According to r2SCAN+rVV10, La(CO3)(OH) [Imm2] has an energy of formation of -2.29 eV per atom. According to r2SCAN+rVV10, BiBa4Br5 [No. 10] has an energy of formation of -2.17 eV per atom. At the r2SCAN level, Fe4Na5O8 [No. 1] shows an energy of formation of -1.64 eV per atom. At the r2SCAN+rVV10 level, Li3VS4 [P-43m] shows an energy of formation of -1.23 eV per atom. According to r2SCAN, Sn2BaAs2 [No. 164] has an energy of formation of -0.59 eV per atom. At the r2SCAN level, Al6Cu3Co [No. 156] shows an energy of formation of -0.31 eV per atom. According to r2SCAN+rVV10, SnMgNa2Se4 [No. 31] has an energy of formation of -1.02 eV per atom. According to r2SCAN+rVV10, WTe2 [No. 164] has an energy of formation of -0.08 eV per atom. As measured, WTe2 (Pmn21) has a formation enthalpy of -38 kJ/mol (single crystal, 298.15 K, fluorine combustion calorimetry). At the r2SCAN+rVV10 level, CaNa2As [No. 216] shows an energy of formation of -0.47 eV per atom. At the r2SCAN+rVV10 level, K2UCl6 [I4/mmm] shows an energy of formation of -2.26 eV per atom. As measured, K2UCl6 (phase not stated) has a formation enthalpy of -461.8 kcal/mol (298 K). At the r2SCAN+rVV10 level, Cr2PbRb3O4 [No. 1] shows an energy of formation of -1.70 eV per atom. At the r2SCAN level, Ga3K2 [No. 139] shows an energy of formation of -0.23 eV per atom. At the r2SCAN level, InBa2AgO4 [No. 123] shows an energy of formation of -2.06 eV per atom. At the r2SCAN+rVV10 level, Cs3PS4 [No. 217] shows an energy of formation of -1.15 eV per atom. According to r2SCAN, Mn3Co2CdO8 [No. 12] has an energy of formation of -1.67 eV per atom. At the LDA level, BiTl4O2F3 [No. 129] shows an energy of formation of -1.47 eV per atom. According to r2SCAN+rVV10, Mg2SrN2 [No. 164] has an energy of formation of -0.93 eV per atom. According to r2SCAN+U, Fe3Na7O10 [No. 12] has an energy of formation of -1.58 eV per atom. According to r2SCAN+U, Ni8O9 [No. 71] has an energy of formation of -1.09 eV per atom. According to r2SCAN+D4, AlCl3 [No. 12] has an energy of formation of -1.83 eV per atom. In the lab, it shows a formation enthalpy of -704.2 kJ/mol (298.15 K). At the HSE06 level, MnMgO3 ilmenite shows an energy of formation of -2.17 eV per atom. At the r2SCAN+rVV10 level, BiPtI [F-43m] shows an energy of formation of -0.28 eV per atom. According to vdW-DF-cx, BiCaNaI6 [No. 149] has an energy of formation of -1.01 eV per atom. According to r2SCAN+D4, HgH2 [No. 36] has an energy of formation of 0.31 eV per atom.